DFT results

crystal; symmetry; case; method; remark; result
step in which adsorbed RuO3(OH) and adsorbed H react to give adsorbed RuO3 and adsorbed H2O on Ru(10-11); -; -; rev-vdW-DF2; "the saddle is only one stage's, and another may be higher; the barrier may be far too high, as the path may not begin at the reactant's lowest pose; the path may not begin at the reactant's pose; DFT didn't follow the whole path"; "stretched Ru-O bond length in the TS geometry (bond breaking) 1.99 Å; O-H bond length in the transition state (forming bond) 1.49 Å; magnitude of the TS imaginary frequency with the slab atoms held fixed 803 cm^-1; transition-state net Bader charge of the adsorbate -1.84 e; ZPVE correction to the forward barrier height -0.08 eV"
OH-terminated α-cristobalite SiO2(101) with 4.9 single Si-OH groups per nm²; -; "band of the Si-O stretch of OH bonded to Hf and Si (mixed with the motion of the slab's own bonds; one mode per cell) at the reacting site after the step O-HfCl3* + H2O → O-HfCl2(OH)* + HCl (earlier: HfCl4 binds at O-H and loses Cl as HCl), 1.6 nm² supercell"; rev-vdW-DF2; "not checked against measurements; the product may have lower forms"; integrated IR absorption intensity per cell, polarised along the surface normal 27 km/mol
a-InGaZnO4; -; "O atom (bonded to 1 In, 1 Ga and 1 Zn; 3.43 Å from the defect) at an O vacancy (charge 0; the missing O was bonded to 3 In; nearest metals In at 1.7 Å, In at 1.8 Å, In at 2.1 Å, Zn at 3.1 Å and In at 3.2 Å)"; r2SCAN; "such values missed their lab check; a learned potential made the glass"; "¹⁷O quadrupolar coupling constant C_Q 4.79 MHz; η_Q 0.82"
Mo(110), with half a layer of O in threefold hollows (2×1); -; O atom (bonded to H and C, and to 2 Mo of the surface) of intact adsorbed EtOH, coverage 0.89 per nm²; PBEsol ΔSCF on r2SCAN+rVV10 geometries; -; O 1s core-level binding energy (CLBE, Fermi-level reference, aligned to one measured peak) 533.88 eV
chlorinated monoclinic HfO2(-111), with 2.3 terminal Cl and 6.9 bridging Cl per nm²; -; recoil ejection of Cl from the surface, Cl atom 0.69 Å below the topmost atom, with 2 Cl-Hf bonds to the surface, 6.276 eV recoil along the outward surface normal, 1.31 nm² cell, 0 K, single trajectory; r2SCAN molecular dynamics; -; site-projected magnetic moment of the Cl (atomic spheres) at 98.29 fs 0.30 μB
amorphous fluorinated silicon oxide (SiOF) with 7 at.% fluorine (simulation cell Si36F8O68); -; reaction Si-O + HCl → Si-Cl + H-O of one molecule with one Si-O bond, attack on the Si of an SiO4 unit at one 1.62 Å bond chosen for a low saddle point, leaving O shared by 2 Si with a bridging angle of 131°; PBE0-D3(BJ) on r2SCAN+rVV10 geometries; "the same calculation in r2SCAN+rVV10 missed its lab check on reaction energies; the glass is a bond-switching model"; product-state energy with the free molecule plus empty glass as the zero of energy (negative = more stable) 0.73 eV
[In(NH3)3(H2O)3]³⁺(aq); -; octahedral, spin multiplicity 1; ωB97M-V/SMD//B3LYP-D4 with 12 explicit outer waters; -; total IAO charge of the explicit outer hydration shell 0.57 e
orthorhombic TiSi; Pnma; unsupported nanowire of diameter 0.85 nm with its axis along [010], made, 14 atoms/cell, cell formula Ti7Si7, 300 K, I ∥ wire axis; PBEsol on rescaled r2SCAN geometries; not checked against measurements; "ballistic conductance at -0.2 eV relative to the Fermi level 3.30 G₀; ballistic conductance at -0.1 eV relative to the Fermi level 3.23 G₀; ballistic conductance at +0.1 eV relative to the Fermi level 3.88 G₀; ballistic conductance at +0.2 eV relative to the Fermi level 2.21 G₀"
hydrogenated amorphous SiC with 42 atomic percent hydrogen (simulated as Si40C44H60); -; reaction Si-CH3 + HCl → Si-Cl + CH4 of one molecule with one Si-CH3 bond, at one 1.88 Å bond picked for a low transition state and as typical, with the attacked Si bonded to 4 C, and the leaving C to 3 H and 1 Si at angles of 106°, 108° and 120° to the bond, at the transition state; r2SCAN+rVV10; "the glass is a bond-switching model; a higher saddle may lie on the way"; "q_Bader(attacked Si) 2.73 e; Bader charge of the leaving carbon -0.59 e; Bader charge on the Cl atom of the molecule -0.68 e; Bader charge on the transferred H atom 0.27 e"
Si(100)-2×1 slab with one OH on every dimer atom on one side of the row and one H on every dimer atom on the other; -; reaction O-H* + AlMe3 → O-AlMe2* + CH4 (first ligand exchange), 1.18 nm² surface cell; transition-state theory on HSE06-D3(BJ)//r2SCAN+rVV10 with a CCSD(T) cluster correction; r2SCAN+rVV10 missed its lab check on barriers; "log10 reaction rate (s⁻¹ per free site, from the gas, 1 Torr, 400 °C) 4.5; log10 of the rate constant (s⁻¹) for reaction from the adsorbed state at 100 °C 4.4; log10 of the rate constant (s⁻¹) for reaction from the adsorbed state at 200 °C 6.5; log10 of the rate constant (s⁻¹) for reaction from the adsorbed state at 300 °C 7.9; log10 of the rate constant (s⁻¹) for reaction from the adsorbed state at 400 °C 8.8"
otherwise clean Ge(001)-2x1, the first atom's dimer partner being one Sb atom; -; reaction H* + H* → H2(g) (recombinative desorption) at neighbouring atoms of two dimers in one row (Ge-H and Ge-H), surface cell area 2.56 nm²; transition-state theory on rev-vdW-DF2//r2SCAN+rVV10; r2SCAN+rVV10 missed its lab check on barriers; "base-10 logarithm of the barrier-crossing rate constant in s⁻¹ at 300 °C 2.3; base-10 logarithm of the barrier-crossing rate constant in s⁻¹ at 400 °C 3.9; base-10 logarithm of the barrier-crossing rate constant in s⁻¹ at 500 °C 5.2"
formation of the NH2⁺ fragment ion via e⁻ + Sb(NH2) → Sb + NH2⁺ + 2e⁻ in the gas phase; -; -; PBE0-D3(BJ)//ωB97X-D3(BJ); "not checked against measurements; a ground state's spin is unsure"; reaction threshold energy from thermochemistry at 0 K 13.45 eV
(Sc, W) co-doped rutile TiO2 with 2 Sc and 1 W on Ti sites in 8 formula units; -; Imm2 symmetry, lowest in energy of the configurations tested, zero-stress cell, axes as in ideal rutile (a ≤ b), single domain at constant strain and 0 K; LDA; "the same calculation in r2SCAN+rVV10 missed its lab check; the cell is polar, so this may be a frozen ferroelectric's response; undoped rutile TiO2 comes out much too soft"; "isotropic average of the static dielectric tensor 75.0; a-axis static dielectric constant 61.0; static ε_r along b 61.0; zero-frequency relative permittivity for E ∥ c 103"
cassiterite (SnO2); -; N dopant on an O site (NO), charge +2, spin 1/2, about C1 symmetry, nucleus: Sn with 6 O at 2.04 to 2.09 Å, 4.31 Å from the atom with the most spin; PBEsol on HSE06 geometries; this charge is never the stable one; atomic spin population (Voronoi partitioning) 0.000 electrons
amorphous Al2O3 with 7.2 OH/nm²; -; "isopropoxodimethylaluminium adsorbed on a full inhibitor layer of aniline (bound by aniline + OH* → C6H6N* + H2O; 4.5 per nm²), 1.11 nm² slab cell, gas phase at 10 Pa"; transition-state theory on optB88-vdW//r2SCAN+rVV10; "not checked against measurements; one patch of a glass that a learned potential made; the slab has a lower form; with estimated vibrations"; log10 of the equilibrium site occupancy (fraction of sites) by the intact molecule at 250 °C, neglecting reactions -7.7
gas-phase reaction ZrF3 → ZrF2 + F; -; -; CCSD(T)//PBE0-D3(BJ); "not checked against measurements; a ground state's spin is unsure"; BDE at 298 K 673.7 kJ mol⁻¹